Calculated properties

* SiGe (P4122): DFT-PBEsol volume 21.3 Å3/atom